Calculated properties

Crystal, Space group, Case, Functional, Result
BaCu4Te2, Cmmm, (111) surface, GGA-PBEsol, vacuum work function 3.4 eV
NiSn, P6_3/mmc, "(21-30)-oriented surface, spin-paired calculation", r2SCAN meta-GGA, vacuum work function 4.6 eV
Ca6Ta7N14, R-3, "wavelength: 555, thickness: 200", "PBEsol, from the optical spectrum", free-carrier plasma energy 3.64 eV
SrPt2As2, Pbcn, "temperature: 600, bands: hse06, carriers: electrons, doping: 19", r2SCAN's bands fitted to HSE06's (with spin-orbit coupling), E_CBM − E_VBM of the bands used (HSE06+SOC) 0.67 eV
magnesium dicarbide, P4_2/mnm, (0 0 1)-oriented surface, r2SCAN meta-GGA, E_surf 0.4 J m⁻²
PbSn3Te4, Pm-3m, (1 1 0)-oriented surface, r2SCAN+rVV10, E_surf 0.4 J m⁻²
NaAl4W3Re4O27, P21, (100) surface, r2SCAN meta-GGA, vacuum work function 6.1 eV
CaCo4, I4/mmm, (1 0 5)-oriented surface, r2SCAN meta-GGA, E_surf 1.6 J m⁻²